Computed values

Calculations on NbFeGe (Pnma, orthorhombic) with HSE12s yield a calculated E_g of 0.00 eV.
Calculations on Sc6Rh5Ge (Immm, orthorhombic) with r2SCAN yield a calculated E_g of 0.00 eV.